First-principles data

Compound; System; Method; Remark; Result
H-covered Si(001)-2×1 with rebonded SB steps; reaction SiCl2(g) + H* → SiHCl2* (insertion in a surface bond) at a surface Si atom that is rebonded to a step, 4.73 nm² cell; ωB97M-V//r2SCAN+rVV10 with a CCSD(T) cluster correction; not checked against measurements; "E_a from the adsorbed state 0.81 eV; transition-state energy relative to the separated reactants 0.22 eV; reverse barrier height E_b,rev 2.21 eV; overall kinetic barrier (largest cumulative energy climb between any state and a later one) 0.81 eV"
a-Si3N4 surface at coverages of 4.3 nm⁻² for NH2 and 4.3 nm⁻² for NH; etch step (*N)2(*NH)Si(NH2) + HF(g) → (*N)2(*NH)SiF + NH3(g) (HF replacing NH2), reaction site: Si, initial bonds to N: 1.71, 1.71, 1.81 and 1.85 Å, bond broken: 1.71 Å, cell area: 1.16 nm²; RPBE//r2SCAN+rVV10; "r2SCAN+rVV10 missed its lab check on barriers; its edge-sharing tetrahedra may be unusually reactive; one patch of a glass that a learned potential made; one site of one small amorphous model; other bonds change too; the surface is metastable, as it has a lower form"; "activation barrier (from an intermediate) 0.63 eV; transition-state energy relative to the separated reactants 0.51 eV; E_a,rev (from an intermediate) 2.12 eV; overall reaction barrier, taken as the greatest climb from any state to a later one on the energy profile including desorption 0.95 eV"
amorphous SiO2 surface bearing 4.1 OH per square nanometer; "etch step (*O)2Si(OH)2 + H2O(g) + H2O(g) → (*O)Si(OH)3 + *OH + H2O(g) (H2O breaking the Si-O back bond, with a second H2O as the proton's relay; once the site has reacted with 1 H2O), reaction site: Si, initial bonds to O: 1.62, 1.63, 1.63 and 1.64 Å, bond broken: 1.63 Å, cell area: 1.45 nm²"; HSE06-D3(BJ)//r2SCAN+rVV10 with a ωB97M-V cluster correction; "r2SCAN+rVV10 missed its lab check on barriers; a higher saddle may lie on the way; one patch of a glass that a learned potential made; one site of one small amorphous model; the surface is metastable, as it has a lower form"; "E_a (from the adsorbed state) 1.31 eV; transition-state energy relative to the separated reactants 0.01 eV; ΔE‡_rev (adsorbed products → TS) 0.91 eV"
2×1-reconstructed Si(001) with rebonded SB steps, otherwise H-terminated; reaction BH3(g) → BH2* + H* (dissociative adsorption) at two neighbouring rebonded atoms at a step's foot (bare Ge and bare Ge), 4.73 nm² surface cell; rev-vdW-DF2//r2SCAN+rVV10; "r2SCAN+rVV10 missed its lab check on barriers; a higher saddle may lie on the way; the saddle covers only a later part of the step"; "ΔE‡ (from the start of the path) 0.06 eV; transition-state energy relative to the separated reactants -1.33 eV; reverse barrier height E_b,rev 0.46 eV"
otherwise clean silicon (001) surface with 2×1 periodicity and a single carbon atom immediately below the reaction site; "reaction SiH2Cl* → SiHCl* + H* (decomposition of an adsorbed fragment; the group's H moves to a surface Si atom that is three or more bonds from its site, and its Si atom bonds to a surface Si atom that is two bonds from its site) at the two atoms of one dimer (Si-SiH2Cl and Si-Cl), 2.36 nm² surface cell"; HSE06-D3(BJ)//r2SCAN+rVV10; r2SCAN+rVV10 missed its lab check on barriers; activation energy 1.09 eV